First-principles data

α-cristobalite SiO2(101) surface with 4.9 single silanol groups/nm², reaction O-SiMe2Cl* + H2O → O-SiMe2(OH)* + HCl (co-reactant's ligand exchange; following O-H* + SiMe2Cl2 → O-SiMe2Cl* + HCl; the grafted Si is bonded to one O of the surface), 1.63 nm² surface cell by r2SCAN+rVV10 => highest occupied level of the slab relative to the vacuum level after the reaction and removal of any gaseous product -7.67 eV, lowest unoccupied eigenvalue of the final-state slab (E_vac = 0, any gas-phase product removed) -1.39 eV, outward dipole of the supercell after the reaction and removal of any gaseous by-product, minus that of the pre-reaction surface -0.11 e Å
β-Si3N4(0001) with NH2 at 6.0 × 10¹⁴ cm⁻² and NH at 6.0 × 10¹⁴ cm⁻², reaction N-H* + SiMe2(OMe)2 → N-SiMe2(OMe)* + MeOH (first ligand exchange), 1.50 nm² surface cell by r2SCAN+rVV10 => highest occupied level of the slab relative to the vacuum level after the reaction and removal of any gaseous product -4.24 eV, lowest unoccupied eigenvalue of the final-state slab (E_vac = 0, any gas-phase product removed) -0.55 eV, outward dipole of the supercell after the reaction and removal of any gaseous by-product, minus that of the pre-reaction surface 0.01 e Å
otherwise Cl-covered Si(001)-2×1, reaction SnCl2(g) → SnCl2* (addition to dangling bonds; the Sn atom bridges the two sites) at the two atoms of one dimer (bare Ge and bare Ge), 2.36 nm² cell by r2SCAN+rVV10 (remark: its k-points omit Γ, so the gap may be too wide) => vacuum-referenced highest occupied level of the unreacted slab -6.19 eV, vacuum-aligned lowest empty level of the slab before the surface reaction -4.97 eV
Ge(100)-(2×1), with one Br on each dimer atom, etch step (*Ge)2GeBr2 + HCl(g) → (*Ge)GeBr2Cl + *GeH (HCl breaking the Ge-Ge back bond; once the site has reacted with 1 Br2), 1.28 nm² cell by r2SCAN+rVV10 (remark: includes the strain of a crowded layer; its k-points omit Γ, so the gap may be too wide; one ligand starts as a bridge to another atom) => vacuum-aligned HOMO level of the starting slab -5.96 eV, LUMO level of the slab before the etch step (E_vac = 0) -4.90 eV
Si(100)-(2×1), with one Br on each dimer atom, etch step (*Si)2SiBr2 + F2(g) → (*Si)SiBr2F + *SiF (F2 breaking the Si-Si back bond; once the site has reacted with 1 Br2), 1.18 nm² cell by r2SCAN+rVV10 (remark: includes the strain of a crowded layer; its k-points omit Γ, so the gap may be too wide; one ligand starts as a bridge to another atom) => vacuum-aligned HOMO level of the starting slab -5.82 eV, LUMO level of the slab before the etch step (E_vac = 0) -4.41 eV
bare α-Al2O3(0001), reaction Ti(OiPr)4 → Ti(OiPr)3* + OiPr* (dissociative adsorption), 1.37 nm² cell by r2SCAN+rVV10 => vacuum-referenced highest occupied level of the unreacted slab -6.70 eV, vacuum-aligned lowest empty level of the slab before the surface reaction -1.34 eV, product-state change in the outward cell dipole, referenced to the surface before the step 0.46 e Å
clean (-111) face of m-HfO2, reaction AlMe2* → AlMe* + Me* (further dissociation; following AlMe3 → AlMe2* + Me*; the grafted Al is bonded to two O of the surface), 1.31 nm² surface cell by r2SCAN+rVV10 => vacuum-referenced highest occupied level of the unreacted slab -6.02 eV, vacuum-aligned lowest empty level of the slab before the surface reaction -2.81 eV, outward dipole moment of the cell at the transition state relative to the unreacted surface 0.42 e Å
a-Si2N2O with coverages of 1.7 nm⁻² for NH2, 3.4 nm⁻² for OH and 3.4 nm⁻² for NH, etch step (*O)Si(OH)3 + H2O(g) → *OH + Si(OH)4(g) (H2O breaking the last Si-O back bond; once the site has reacted with 2 H2O), Si site, reactant r(Si-O) = 1.62, 1.63, 1.63, 1.68 Å, rupture of the 1.68 Å bond, A_cell = 1.18 nm² by r2SCAN+rVV10 (remark: one patch of a glass that a learned potential made; one site of one small amorphous model; the surface is metastable, as it has a lower form) => vacuum-aligned HOMO level of the starting slab -5.47 eV, LUMO level of the slab before the etch step (E_vac = 0) -1.11 eV, outward dipole moment of the cell at the TS relative to the unreacted surface 0.06 e Å, transition-state Hirshfeld charge of the reacting silicon atom 0.54 e
adsorbate-free rutile GeO2(110), etch step CH2F2(g) → CH2F (on 1 O) + F (on 1 Ge) (CH2F2 breaking its C-F bond), 1.07 nm² supercell by r2SCAN+rVV10 (remark: sensitive to the slab's thickness) => vacuum-aligned HOMO level of the starting slab -8.28 eV, LUMO level of the slab before the etch step (E_vac = 0) -6.02 eV, outward dipole moment of the cell at the TS relative to the unreacted surface 0.53 e Å